Compound; Space group; Theory; Result
Co2Y2Te; P6_3/mmc; r²SCAN; "n(Y 4d) per atom summed over filled states 2.1; centre of gravity of the occupied Y 4d states with respect to the Fermi energy -2.58 eV; n(Co 3d) per atom summed over filled states 7.8; centre of gravity of the occupied Co 3d states with respect to the Fermi energy -2.47 eV; n(Te 5s) per atom summed over filled states 1.7; centre of gravity of the occupied Te 5s states with respect to the Fermi energy -11.76 eV"
GaCrNb; Amm2; r²SCAN; "n(Nb 4d) per atom summed over filled states 4.2; centre of gravity of the occupied Nb 4d states with respect to the Fermi energy -1.89 eV; n(Cr 3d) per atom summed over filled states 5.0; centre of gravity of the occupied Cr 3d states with respect to the Fermi energy -2.05 eV; n(Ga 4s) per atom summed over filled states 1.0; centre of gravity of the occupied Ga 4s states with respect to the Fermi energy -7.42 eV"
TlSeO4; R-3; r²SCAN; "n(Tl 6s) per atom summed over filled states 1.3; band center ε_6s − E_VBM of occupied Tl states -2.74 eV; n(Tl 6p) per atom summed over filled states 0.6; band center ε_6p − E_VBM of occupied Tl states -3.60 eV; n(Se 4p) per atom summed over filled states 1.4; band center ε_4p − E_VBM of occupied Se states -5.38 eV"
BaCuMgTe3; Cmcm; r2SCAN+rVV10; "n(Te 5p) per atom summed over filled states 5.1; centre of gravity of the occupied Te 5p states with respect to the Fermi energy -2.12 eV"
Sn2PtRh; P-3m1; r²SCAN; "n(Rh 4d) per atom summed over filled states 8.5; centre of gravity of the occupied Rh 4d states with respect to the Fermi energy -2.55 eV; n(Pt 5d) per atom summed over filled states 9.0; centre of gravity of the occupied Pt 5d states with respect to the Fermi energy -3.72 eV; n(Sn 5s) per atom summed over filled states 1.4; centre of gravity of the occupied Sn 5s states with respect to the Fermi energy -7.70 eV"
SnRh2LaGe; P4/nmm; r²SCAN; "n(La 5d) per atom summed over filled states 2.0; centre of gravity of the occupied La 5d states with respect to the Fermi energy -2.57 eV; n(La 4f) per atom summed over filled states 0.2; centre of gravity of the occupied La 4f states with respect to the Fermi energy -1.82 eV; n(Rh 4d) per atom summed over filled states 8.4; centre of gravity of the occupied Rh 4d states with respect to the Fermi energy -2.64 eV"
NiSe2Br; C2/m; r2SCAN+rVV10; "n(Ni 3d) per atom summed over filled states 8.6; centre of gravity of the occupied Ni 3d states with respect to the Fermi energy -2.90 eV; n(Se 4p) per atom summed over filled states 4.2; centre of gravity of the occupied Se 4p states with respect to the Fermi energy -3.75 eV; n(Br 4p) per atom summed over filled states 5.3; centre of gravity of the occupied Br 4p states with respect to the Fermi energy -2.08 eV"
Sr6SbAs2I3; C2/m; r2SCAN+rVV10; "n(As 4p) per atom summed over filled states 5.0; band center ε_4p − E_VBM of occupied As states -0.72 eV; n(I 5p) per atom summed over filled states 5.7; band center ε_5p − E_VBM of occupied I states -3.85 eV"
AuPdSr2As2; P-6m2; r²SCAN; "n(As 4p) per atom summed over filled states 4.3; centre of gravity of the occupied As 4p states with respect to the Fermi energy -2.52 eV"
SnLi2SiS4; Cm; r²SCAN; "n(Sn 5s) per atom summed over filled states 1.9; band center ε_5s − E_VBM of occupied Sn states -5.20 eV; n(Sn 5p) per atom summed over filled states 1.6; n(Si 3p) per atom summed over filled states 2.2; n(S 3p) per atom summed over filled states 4.8; band center ε_3p − E_VBM of occupied S states -2.60 eV"
AlZr2Hf; P4/mmm; r²SCAN; "n(Hf 5d) per atom summed over filled states 2.9; centre of gravity of the occupied Hf 5d states with respect to the Fermi energy -1.46 eV; n(Zr 4d) per atom summed over filled states 3.1; centre of gravity of the occupied Zr 4d states with respect to the Fermi energy -1.57 eV; n(Al 3p) per atom summed over filled states 2.3; centre of gravity of the occupied Al 3p states with respect to the Fermi energy -2.59 eV"
MoW; Cmme; r²SCAN; "n(W 5d) per atom summed over filled states 4.9; centre of gravity of the occupied W 5d states with respect to the Fermi energy -3.23 eV; n(Mo 4d) per atom summed over filled states 5.1; centre of gravity of the occupied Mo 4d states with respect to the Fermi energy -3.02 eV"
TlNa3K2Cl6; C2/m; r2SCAN+rVV10; "n(K 3p) per atom summed over filled states 6.0; band center ε_3p − E_VBM of occupied K states -12.02 eV; n(Tl 6s) per atom summed over filled states 1.9; band center ε_6s − E_VBM of occupied Tl states -3.12 eV; n(Tl 6p) per atom summed over filled states 0.8; n(Cl 3p) per atom summed over filled states 5.7"
Rb2USe2S2; Immm; r2SCAN+rVV10; "n(Rb 4p) per atom summed over filled states 6.0; band center ε_4p − E_VBM of occupied Rb states -10.52 eV; n(U 6d) per atom summed over filled states 2.9; n(U 5f) per atom summed over filled states 2.8; band center ε_5f − E_VBM of occupied U states -1.34 eV; n(Se 4p) per atom summed over filled states 4.5"
Sc3Bi2Se; C2/m; r2SCAN+rVV10; "n(Sc 3d) per atom summed over filled states 1.8; centre of gravity of the occupied Sc 3d states with respect to the Fermi energy -2.69 eV; n(Bi 6s) per atom summed over filled states 1.7; centre of gravity of the occupied Bi 6s states with respect to the Fermi energy -11.49 eV; n(Bi 6p) per atom summed over filled states 4.0; centre of gravity of the occupied Bi 6p states with respect to the Fermi energy -2.92 eV"
RhNaF4; P2_1/c; r²SCAN; "n(Rh 4d) per atom summed over filled states 7.1; band center ε_4d − E_VBM of occupied Rh states -1.98 eV; n(F 2p) per atom summed over filled states 5.6; band center ε_2p − E_VBM of occupied F states -4.32 eV"